MACE-MPA-0 (machine-learned potential) run on UCo2Si2 in Fmmm, orthorhombic, +1% biaxial strain in the (001) plane finished: total energy per atom referenced to zero strain = 1.888 meV per atom, half-trace of the in-plane stress tensor (compression negative) = 2.056 GPa
PET-OMat-S (machine-learned potential) run on Ti4O5 in I4/m, tetragonal, +1% biaxial strain in the (100) plane finished: total energy per atom referenced to zero strain = 2.125 meV per atom, half-trace of the in-plane stress tensor (compression negative) = 3.503 GPa
r2SCAN+D4 run on CH7N7O4 in Pc, +1.5% biaxial strain in the (001) plane, other dimensions held finished: total energy per atom referenced to zero strain = 0.496 meV per atom, half-trace of the in-plane stress tensor (compression negative) = 0.546 GPa
PET-OMAD-S (machine-learned potential) run on wolframite-type GaTaO4 in P2/c, +2% biaxial strain in the (010) plane finished: total energy per atom referenced to zero strain = 8.970 meV per atom, half-trace of the in-plane stress tensor (compression negative) = 6.697 GPa
PET-OMAD-S (machine-learned potential) run on Ru3Pt2Ag in Cm, monoclinic, +0.5% biaxial strain in the (001) plane finished: total energy per atom referenced to zero strain = 1.043 meV per atom, half-trace of the in-plane stress tensor (compression negative) = 2.270 GPa
SOGGA run on wurtzite-stannite Ag2HgSnSe4, +1% uniaxial strain along [010] finished: total energy per atom referenced to zero strain = 0.296 meV per atom, uniaxial stress σ (positive in tension) = 0.362 GPa
PBEsol run on WN in P63mc, hexagonal, +1.6% biaxial strain in the (0001) plane (remark: doubtful) finished: total energy per atom referenced to zero strain = 8.515 meV per atom
PET-OMAD-S (machine-learned potential) run on In2Al5P6As in R3m, rhombohedral, +1.5% biaxial strain in the (11-20) plane, other dimensions held finished: total energy per atom referenced to zero strain = 5.345 meV per atom, half-trace of the in-plane stress tensor (compression negative) = 2.521 GPa
PET-MAD-S 1.6 (machine-learned potential) run on YSn2 in Cmcm, +1.2% biaxial strain in the (001) plane finished: total energy per atom referenced to zero strain = 2.176 meV per atom, half-trace of the in-plane stress tensor (compression negative) = 1.100 GPa
MACE-MPA-0 (machine-learned potential) run on Cu2CdSnTe4 in I-42m, tetragonal, +3% uniaxial strain along [100], other dimensions held finished: total energy per atom referenced to zero strain = 4.701 meV per atom, uniaxial stress σ (positive in tension) = 1.586 GPa
PET-OMAD-S (machine-learned potential) run on Ba3Be3As2PH3 in R3, +1.6% biaxial strain in the (10-10) plane finished: total energy per atom referenced to zero strain = 3.265 meV per atom, half-trace of the in-plane stress tensor (compression negative) = 1.798 GPa
r²SCAN run on PbCd3SeTe3 in Pmm2, orthorhombic, +0.5% biaxial strain in the (001) plane finished: total energy per atom referenced to zero strain = 0.130 meV per atom, half-trace of the in-plane stress tensor (compression negative) = 0.145 GPa
r²SCAN run on Sb2InSn in P4/mmm, -1% biaxial strain in the (001) plane (remark: doubtful) finished: total energy per atom referenced to zero strain = 2.704 meV per atom
PET-OMAD-S (machine-learned potential) run on CuAuInAlTe4 in I-4, tetragonal, +0.8% biaxial strain in the (110) plane finished: total energy per atom referenced to zero strain = 1.013 meV per atom, half-trace of the in-plane stress tensor (compression negative) = 0.665 GPa
EAM (force field) run on D019 MoCo3, -1% uniaxial strain along [1-100] finished: total energy per atom referenced to zero strain = -45.28 meV per atom, uniaxial stress σ (positive in tension) = 7.074 GPa
PET-OMat-S (machine-learned potential) run on MnFe11Ir4 in Pm-3m, cubic, +1.6% biaxial strain in the (001) plane finished: total energy per atom referenced to zero strain = 4.625 meV per atom, half-trace of the in-plane stress tensor (compression negative) = 3.613 GPa